compound  symmetry  system  method  remark  result
reaction Ni(CH2CHCH2)(Cp)* → Ni(CH2CCH2)(Cp)* + H* on Si-terminated NiSi2(111)  -  -  harmonic transition-state theory on rev-vdW-DF2  this method missed its lab check on barriers; only an estimate, as no saddle converged  log10 of the forward rate constant in s⁻¹ (200 °C) 4.1; log10 of the forward rate constant in s⁻¹ (300 °C) 5.8; log10 of the forward rate constant in s⁻¹ (400 °C) 6.9; log10 of the backward rate constant in s⁻¹ (300 °C, per site at unit coverages) 1.5; log10 of the reaction probability per collision from the gas (300 °C) 0.0
β-Ga2O3  C2/m  Li on Ga's site, on the Ga site with 4 O neighbours at a mean 1.84 Å, net spin 1 μB at charge -1 and 0 μB at charge -2, in a metastable form at charge -2  r²SCAN  the host also self-traps holes; such barriers missed their lab check, and real ones can be far lower  Marcus capture barrier (hole capture at charge -2) 0.05 eV
N loss from TaNCl* to give TaCl* and N* on N-terminated ε-TaN(10$\bar{1}$1)  -  -  rev-vdW-DF2  the saddle has no imaginary mode on a rigid slab  Ta-N distance in the transition state (breaking bond) 3.34 Å; net Bader charge on the adsorbate in the transition state -0.59 e; zero-point correction to the forward barrier -0.03 eV
a free-standing (010) film of 4 cation layers cut from monoclinic (P21/c) HfO2  -  bare  HSE06 on r2SCAN+rVV10 geometries  not checked against measurements; it may have no barrier to the lower form; only metastable; the k-mesh can miss a band edge  ionisation energy (mean of both faces) 8.52 eV; electron affinity (mean of both faces) 3.34 eV; calculated band gap (counting any surface states) 5.2 eV
flat, uncovered (101) face of WSi$_2$ in the C11b structure, ending in a layer of Si atoms  -  termination whose next layer down is (W) at a depth of 0.99 Å, minimal surface unit cell  r2SCAN + Boltzmann transport  this method missed its lab check on pure metals  diffuseness 1 - p of electron scattering (share of drift momentum lost, 0 if specular) 0.482; added resistivity times thickness per surface of a thick film (averaged over current directions) 48.72 μΩ cm nm; added resistivity times thickness per surface of a thick film (current along [010]) 5.27 μΩ cm nm; added resistivity times thickness per surface of a thick film (current along [10-1]) 90.70 μΩ cm nm; diffuseness 1 - p of electron scattering (share of drift momentum lost, 0 if specular) (before relaxation) 0.480; added resistivity times thickness per surface of a thick film (if it were fully diffuse) 101.11 μΩ cm nm
Al adatom on the Al termination of I4/mmm-Al$_4$Ca(112)  -  unreconstructed surface, lowest-energy termination  r²SCAN  this method missed its lab check on pure metals' adatoms  migration barrier (along [-110]) 0.75 eV; activation energy of diffusion, formation plus migration (along [-110], stoichiometric crystal at 300 °C) 1.29 eV; migration barrier (across [-110]) 0.95 eV; activation energy of diffusion, formation plus migration (across [-110], stoichiometric crystal at 300 °C) 1.49 eV
SiO$_2$(101) (α-cristobalite) with a surface F density of 4.9 nm⁻²  -  recoil ejection of SiF from the surface, SiF launched as a whole along the outward normal, its Si having 3 bonds to surface O and lying 1.45 Å below the outermost atom, 1.63 nm² surface cell, T = 0 K  r2SCAN molecular dynamics  not checked against measurements; the threshold for a recoil of one of its atoms alone could be quite different  threshold recoil energy 23.6 eV; ratio of the threshold recoil energy to the frozen-atom removal energy 1.46
low-density a-InGaZnO$_4$ model with ρ = 5.53 g·cm⁻³  -  Zn atom (bonded to 4 O; 3.47 Å from the defect) at an O vacancy holding two H (charge 0; as two H on metals; the missing O was bonded to 1 In and 2 Ga; nearest metals Ga at 1.6 Å, In at 2.2 Å, Ga at 2.5 Å, Zn at 2.9 Å and Ga at 3.6 Å)  r²SCAN  such values missed their lab check; a learned potential made the glass  quadrupole coupling C_Q of ⁶⁷Zn -13.5 MHz; field-gradient asymmetry η 0.54
LaCu$_4$P$_3$  #129  at the r2SCAN equilibrium geometry  HSE06 + Boltzmann transport with a constant relaxation time  the same calculation in r2SCAN missed its lab check on Hall coefficients for a constant mean free path; a component's sign depends on the scattering that is assumed  ordinary weak-field Hall coefficient at 295 K (negative if electron-like) (field along a) 9.53 ×10⁻¹⁰ m³/C; ordinary weak-field Hall coefficient at 295 K (negative if electron-like) (field along c) -1.93 ×10⁻¹⁰ m³/C; ordinary weak-field Hall coefficient at 295 K (negative if electron-like) (averaged over directions) 5.71 ×10⁻¹⁰ m³/C
hcp Zn  P63/mmc  r2SCAN structure  HSE06 + Boltzmann transport with a constant mean free path  the same calculation in r2SCAN missed its lab check; a component's sign depends on the scattering that is assumed  ordinary weak-field Hall coefficient at 295 K (negative if electron-like) (field along a) 0.580 ×10⁻¹⁰ m³/C; ordinary weak-field Hall coefficient at 295 K (negative if electron-like) (field along c) 3.55 ×10⁻¹⁰ m³/C; ordinary weak-field Hall coefficient at 295 K (negative if electron-like) (averaged over directions) 1.57 ×10⁻¹⁰ m³/C
anti-ThCr2Si2-type La$_2$BiO$_2$  -  at the r2SCAN equilibrium geometry  PBEsol  -  ballistic conductance per area (across the (001) plane) 0.00917 ×10¹⁵ S/m²; ballistic conductance per area (across the (100) plane) 0.280 ×10¹⁵ S/m²; ballistic conductance per area (across the (110) plane) 0.362 ×10¹⁵ S/m²; ballistic conductance per area (across the (101) plane) 0.270 ×10¹⁵ S/m²; ballistic conductance per area (across the (111) plane) 0.355 ×10¹⁵ S/m²
amorphous Al$_2$O$_3$ layer contacted on both sides by Mo(110)  -  Mo atom (bonded to 14 Mo at 2.71 to 3.17 Å; 4.4 Å into the electrode from the electrode's outer plane) in a stack  PBEsol ΔSCF on r2SCAN geometries  atoms' shifts narrowly missed their lab check; one small model of the interface; the stack has a lower, rebuilt form  core-level Mo 3d5/2 binding energy (from the Fermi level, calibrated to one measured line) 228.14 eV; core-level Mo 3d binding-energy shift (relative to the mean line inside the electrode) 0.01 eV; initial-state part of the Mo 3d shift (relative to the mean line inside the electrode) 0.01 eV; final-state (screening) part of the Mo 3d shift (relative to the mean line inside the electrode) 0.00 eV
MnP-type PdSi(010) with 14.6 O atoms/nm², randomly deposited and annealed  -  averaged over 2 independent structures, in-plane cell area 137 Å²  LAK + Boltzmann transport  the same calculation in r2SCAN missed its lab check on pure metals  diffuseness 1 - p of electron scattering (share of drift momentum lost, 0 if specular) 0.835; added resistivity times thickness per surface of a thick film (averaged over current directions) 18.91 μΩ cm nm; added resistivity times thickness per surface of a thick film (current along [100]) 13.60 μΩ cm nm; added resistivity times thickness per surface of a thick film (current along [001]) 24.23 μΩ cm nm
hexagonal La$_2$O$_3$  -  H$_{i}$–H$_{i}$, charge -1, spin 1/2, about C2 symmetry, nucleus: O with 4 La at 2.35 to 2.47 Å and 1 H at 2.46 Å, 2.46 Å from the atom with the most spin, mean of 2 alike  HSE06  this charge is never the stable one  principal ¹⁷O hyperfine value (smallest in size) -2.62 MHz; principal ¹⁷O hyperfine value (middle in size) -2.73 MHz; principal ¹⁷O hyperfine value (largest in size) -32.2 MHz; core-polarization part of the isotropic ¹⁷O hyperfine coupling 8.43 MHz
CH$_3$CH$_2$CHC(a) → CH$_3$CHCHC(a) + H(a) on NiSi(111)-Ni/Si  -  -  optB88-vdW//rev-vdW-DF2  not checked against measurements  reaction energy (each species adsorbed separately) 0.06 eV
cleavage of the Si–Sn bond by aqueous OH⁻ in the SiH$_2$(OH)-SnH$_3$ cluster model of SiGeSn  -  3 additional explicit H₂O, etchant at 1 mol L⁻¹, associative reaction path  PBE0-D3(BJ)/SMD//B3LYP-D4  this method missed its lab check  Gibbs energy barrier at 25 °C (largest rise from the reactants or any minimum reached first) 58.0 kJ/mol; log10 of the Eyring rate per bond in s⁻¹ (25 °C, 1 mol/L of etchant) 2.6
aqueous cleavage of the Si-O bond of Si(OH)2-O in the ring Si(OH)2O(Si(OH)2O)2 (a cluster model of strained SiO2) by F⁻  -  3 additional explicit H₂O, etchant at 1 mol L⁻¹, associative reaction path  r2SCAN-D4/SMD//B3LYP-D4  this method missed its lab check  Gibbs energy of the reactant complex relative to the separated reactants (25 °C) -23.9 kJ/mol; Gibbs energy of the first transition state relative to the separated reactants (Si-F forms, 25 °C) 19.5 kJ/mol; Gibbs energy of the intermediate relative to the separated reactants (adduct, 25 °C) -2.2 kJ/mol; Gibbs energy of the second transition state relative to the separated reactants (Si-O breaks, 25 °C) 29.3 kJ/mol; Gibbs energy of the product complex relative to the separated reactants (25 °C) -2.9 kJ/mol
gas-phase reaction In(SiH3)3 → In(SiH3)2 + SiH3  -  -  a collision-limit estimate on r2SCAN-D4//PBE0-D3(BJ)  not checked against measurements  log10 of an upper bound on the high-pressure rate constant in s⁻¹ (200 °C) -7.4; log10 of an upper bound on the high-pressure rate constant in s⁻¹ (300 °C) -2.8; log10 of an upper bound on the high-pressure rate constant in s⁻¹ (400 °C) 0.3
clean, 2×1-reconstructed (001) face of silicon  -  band of the antisymmetric Si-H stretch of SiH2 bonded to Ge and Si (one mode per cell) at the reacting site after the step Si2H6(g) → Si2H5* + H* (at neighbouring atoms of two dimers in one row (bare Si and bare Ge)), cell area 2.4 nm²  PBEsol  the product may have lower forms  mean length of the stretching bonds 1.499 Å
gaseous Ni(tmeda)ClI  -  tmeda: tetramethylethylenediamine  ωB97X-D3(BJ)  -  dipole moment 8.64 D
CH$_2$CHCHCH$_2$O(a) → CH$_2$CHCHCHO(a) + H(a) on the Rh(111) facet  -  -  non-spin-polarized r2SCAN+rVV10//rev-vdW-DF2 in VASP  the same calculation in rev-vdW-DF2 missed its lab check; these minima needn't be the lowest  forward barrier from the local minimum just before the transition state 0.137 eV; reverse barrier from the local minimum just after the transition state 0.847 eV
Pca21-phase HfO$_2$ with silicon on 6.25% of its cation sites and charge-uncompensated vacancies on 3.12% of its O sites  -  zero stress, one Hf$_{30}$Si$_2$O$_{62}$ special quasirandom structure (SQS)  LDA  not checked against measurements  calculated band gap (counting any defect levels) 1.1 eV
zinc blende ZnS  -  V$_{S}$–V$_{S}$, global-minimum configuration found for each charge state  HSE06  it may have changed its form; not checked against measurements  transition level above the valence band top at a hydrostatic volume change of -1.5% (0/-2) 2.889 eV; transition level above the valence band top at -2% biaxial strain in the (001) plane in the most favourable orientation (0/-2) 2.783 eV; transition level above the valence band top at +2% biaxial strain in the (001) plane in the most favourable orientation (0/-2) 2.828 eV; transition level above the valence band top at -1% strain under uniaxial stress along [110] in the most favourable orientation (0/-2) 2.886 eV
homogeneous gas reaction in which NbCl$_5$ and Zn(C$_2$H$_5$)$_2$ swap ligands to yield Nb(C$_2$H$_5$)Cl$_4$ and Zn(C$_2$H$_5$)Cl  -  -  collision theory for hard spheres 5 Å across  not checked against measurements; no saddle was found, and the real rate may be far lower  log10 of an upper bound on the rate constant in cm³ molecule⁻¹ s⁻¹ (100 °C, high-pressure limit) -9.6; log10 of an upper bound on the rate constant in cm³ molecule⁻¹ s⁻¹ (200 °C, high-pressure limit) -9.6; log10 of an upper bound on the rate constant in cm³ molecule⁻¹ s⁻¹ (300 °C, high-pressure limit) -9.5; log10 of an upper bound on the rate constant in cm³ molecule⁻¹ s⁻¹ (400 °C, high-pressure limit) -9.5
reaction Ru(Me-amd)2(CO)2* + O* → Ru(Me-amd)2(CO)* + CO2* on Ru(10-11)  -  Me-amd: N,N'-dimethylacetamidinate  rev-vdW-DF2  this method puts whole depositions too far uphill  reaction energy (each species adsorbed separately) 0.34 eV
In-Ga-Zn oxide (amorphous, 10:1:1 metal atomic ratio)  -  In atom (bonded to 5 O; to 6 O without the defect; 3.63 Å from the defect) at interstitial H (charge -1; as H on metal; nearest metals In at 1.7 Å, In at 2.2 Å, Zn at 2.3 Å, Zn at 3.4 Å and In at 3.5 Å)  HSE06 on r2SCAN geometries  such values missed their lab check, which had only other elements; a learned potential made the glass; usually not the lowest form at this charge; includes a lasting rearrangement of the glass  quadrupole coupling C_Q of ¹¹⁵In 239 MHz
the gas-phase dissociative ionization e⁻ + GaH2Ph → GaHPh⁺ + H + 2 e⁻  -  -  r2SCAN-D4//ωB97X-D3(BJ)  not checked against measurements  thermochemical threshold energy at 0 K 9.70 eV
In-Ga-Zn oxide (amorphous, 4:2:3 metal atomic ratio)  -  O atom (bonded to 2 In and 2 Zn; 2.80 Å from the defect) at an O vacancy (charge 0; the missing O was bonded to 1 In, 1 Ga and 1 Zn; nearest metals In at 1.4 Å, Zn at 1.9 Å, Zn at 2.7 Å, Ga at 3.1 Å and In at 3.4 Å)  r²SCAN  such values missed their lab check; a learned potential made the glass  quadrupole coupling C_Q of ¹⁷O 2.38 MHz; field-gradient asymmetry η 0.62
H-terminated 4H-SiC(000$\bar{1}$) (except at the reaction site)  -  reaction H(g) + SiH2Cl* → SiH2* + HCl(g) (abstraction by a radical) at a surface C atom, next to one H-capped C atom, supercell area 0.98 nm²  HSE06-D3(BJ)//r2SCAN+rVV10  r2SCAN+rVV10 missed its lab check on barriers  activation barrier (from the adsorbed state) 0.62 eV; transition-state energy (relative to the separated reactants) 0.58 eV; reverse barrier (from the adsorbed products) 0.49 eV; overall barrier (largest rise from any state to a later one, desorption included) 0.62 eV
gas-phase EI fragmentation pathway WCl$_4$(OH) + e⁻ → [WCl$_4$]⁺ + OH + 2e⁻  -  -  r2SCAN-D4//ωB97X-D3(BJ)  not checked against measurements  thermochemical threshold energy at 0 K 11.56 eV
monoclinic ZrO$_2$  -  Si$_{Zr}$, total spin moment of 0 μB in the 0 charge state and 1 μB in the -1 charge state, with a metastable structure in the 0 charge state  HISS  such values missed their lab check  relaxation energy (charge 0, from the geometry of charge -1) 2.11 eV; Huang Rhys factor (charge 0, from the geometry of charge -1) 43; effective phonon energy (charge 0, along the 0/-1 configuration coordinate) 46 meV; effective phonon energy (charge -1, along the 0/-1 configuration coordinate) 27 meV
gas-phase dissociation InBr3(OMe2) → InBr2(OMe2) + Br  -  -  ωB97M-V//ωB97X-D3(BJ)  not checked against measurements  bond dissociation energy at 0 K 3.37 eV